DFT results

When the (100) surface of ZrIrSi [Pnma] (13.0 Å film) is calculated with HISS+SOC, the electronic density of states near the Fermi level (within about 0.2 eV) is 0.454 states/eV per atom.
When RhSbV [F-43m] is calculated with DFT (LDA), the electronic density of states near the Fermi level (within about 0.2 eV) is 0.927 states/eV per atom, the average Fermi velocity is 1.616 10⁵ m/s, the spin polarization near the Fermi level is 98.74 % and the largest local spin magnetic moment μ_spin is 1.076 Bohr magnetons.
When a (001)-oriented GaNbZn surface [P4/nmm] (13.6 Å thick film) is calculated with DFT-PBEsol, the electronic density of states near the Fermi level (within about 0.2 eV) is 0.516 states/eV per atom.
We ran DFT-PBEsol on the (110) surface of Sc2PdAu [P4/mmm] (9.4 Å film) (remark: doubtful) and found that its electronic density of states near the Fermi level (within about 0.2 eV) is 0.856 states/eV per atom.
We ran DFT-HSE06 on BaCaAu2 [P4/mmm] and found that its electronic density of states near the Fermi level (within about 0.2 eV) is 0.581 states/eV per atom and its average Fermi velocity is 5.895 10⁵ m/s.
When ScZr8 [P6/mmm] is calculated with r2SCAN+SOC, the electronic density of states near the Fermi level (within about 0.2 eV) is 0.585 states/eV per atom.
When AsPdRh [P-62m] is calculated with DFT-HSE06, the electronic density of states near the Fermi level (within about 0.2 eV) is 0.176 states/eV per atom.
We ran DFT-HSE06 on a (11-20)-oriented MgSrZn surface [P-6m2] (9.6 Å thick film) and found that its electronic density of states near the Fermi level (within about 0.2 eV) is 0.770 states/eV per atom.
When Ge3LaPt [I4mm] is calculated with r2SCAN+SOC, the electronic density of states near the Fermi level (within about 0.2 eV) is 0.249 states/eV per atom.
When a (10-10)-oriented Ag3ScZn2 surface [P63/mmc] (7.7 Å thick film) is calculated with r2SCAN+D3(BJ)-ATM, the electronic density of states near the Fermi level (within about 0.2 eV) is 0.532 states/eV per atom.
When a (001)-oriented AuNi6Zn5 surface [P2/m] (18.7 Å thick film) is calculated with r2SCAN+rVV10, the electronic density of states near the Fermi level (within about 0.2 eV) is 0.406 states/eV per atom.
We ran DFT-PBEsol on the (100) surface of NbW2 [Cmmm] (6.4 Å film) and found that its electronic density of states near the Fermi level (within about 0.2 eV) is 1.170 states/eV per atom.
When tetragonal CrB [I41/amd] is calculated with HISS, the electronic density of states near the Fermi level (within about 0.2 eV) is 0.377 states/eV per atom.
When a (110)-oriented CrNb2Ru surface [P4/mmm] (4.4 Å thick film) is calculated with DFT-r2SCAN, the electronic density of states near the Fermi level (within about 0.2 eV) is 0.904 states/eV per atom, the spin polarization near the Fermi level is -29.87 % and the largest local spin magnetic moment μ_spin is 2.669 Bohr magnetons.
When In3Se [R-3m] is calculated with vdW-DF3-opt1, the electronic density of states near the Fermi level (within about 0.2 eV) is 0.377 states/eV per atom and the average Fermi velocity is 9.223 10⁵ m/s.
We ran DFT-PBEsol on a (10-10)-oriented AuCu2Mg3Y3 surface [P-62m] (19.2 Å thick film) and found that its electronic density of states near the Fermi level (within about 0.2 eV) is 0.897 states/eV per atom.
We ran DFT-PBEsol on CrPt5 [P4/mmm] and found that its electronic density of states near the Fermi level (within about 0.2 eV) is 1.239 states/eV per atom, its spin polarization near the Fermi level is 4.36 % and its largest local spin magnetic moment μ_spin is 0.382 Bohr magnetons.
We ran DFT-HSE06 on a (110)-oriented film of Sc2ZnZr (thickness: approx. 9 Å, indexing: ordered cell, substitution: Y for outermost Sc) and found that its electronic density of states near the Fermi level (within about 0.2 eV) is 0.762 states/eV per atom.
We ran HISS on a (110)-oriented Nb5Ru surface [P4/mmm] (4.5 Å thick film) and found that its electronic density of states near the Fermi level (within about 0.2 eV) is 0.799 states/eV per atom.
When the (010) surface of WIrRh [P21/m] (4.3 Å film) is calculated with DFT-r2SCAN, the electronic density of states near the Fermi level (within about 0.2 eV) is 0.961 states/eV per atom.
When Sc2In2S [R-3m] is calculated with DFT-r2SCAN, the electronic density of states near the Fermi level (within about 0.2 eV) is 0.602 states/eV per atom.
When a (110)-oriented film of AlAu2 (~8 Å thick) is calculated with HSEsol, the electronic density of states near the Fermi level (within about 0.2 eV) is 0.299 states/eV per atom.
We ran DFT-HSE06 on a (100)-oriented AlGeSc surface [P4/nmm] (15.4 Å thick film) and found that its electronic density of states near the Fermi level (within about 0.2 eV) is 0.415 states/eV per atom.
When V5Si [Cmmm] is calculated with DFT-r2SCAN, the electronic density of states near the Fermi level (within about 0.2 eV) is 0.839 states/eV per atom.